Calculated properties

Formula	System	Method	Remark	Net Rh growth per cycle (300 °C) [atoms/nm²]	Net Rh growth per cycle (400 °C) [atoms/nm²]
Rh(CH2CHCH2)3/N2O thermal ALD process for Rh on Rh(111)	doses: 10 Pa for 2 s then 100 Pa for 10 s, with 5 s purges	a mean-field microkinetic model on optB88-vdW//rev-vdW-DF2 (worse than guessing on published processes)	this model missed its lab check; the precursor already loosens a ligand as it lands; the model has no sink for the precursor's carbon, so any that stays limits growth; self-limited growth	1.3	1.2